Calculated properties

With DFT (r2SCAN), we obtain for HfIn (space group P4/mmm) a minimum Hf–Hf interatomic distance of 3.10 Å and a minimum In–In interatomic distance of 3.10 Å.
With r²SCAN+rVV10, we obtain for Cs3Ru2As3 (space group P21/m) a d_NN(Ru–As) of 2.36 Å and a d_NN(Cs–As) of 3.38 Å.
With r²SCAN+rVV10, we obtain for Ba3O2Br (space group P21/m) a d_NN(Ba–O) of 2.46 Å and a d_NN(Ba–Br) of 3.39 Å.
With DFT (r2SCAN), we obtain for KSnF5 (space group C2/c) a d_NN(Sn–F) of 1.93 Å and a d_NN(K–F) of 2.58 Å.
Calculations on RbSeH·H2O (space group Cmc21) with r²SCAN+rVV10 yield a d_NN(O–H) of 0.99 Å, a d_NN(H–Se) of 1.47 Å and a d_NN(Rb–O) of 3.04 Å.
Calculations on MnPdGa2 (space group P4/mmm) with DFT (r2SCAN) yield a d_NN(Mn–Ga) of 2.67 Å and a d_NN(Pd–Ga) of 2.67 Å.
Calculations on TiVWCr (space group F-43m) with DFT (r2SCAN) yield a d_NN(Ti–Cr) of 2.65 Å, a d_NN(Ti–V) of 2.65 Å and a d_NN(V–W) of 2.65 Å.
Calculations on Cu2AuSbS4 (space group I-42m) with DFT (r2SCAN) yield a d_NN(Cu–S) of 2.30 Å, a d_NN(Sb–S) of 2.43 Å and a d_NN(Au–S) of 2.50 Å.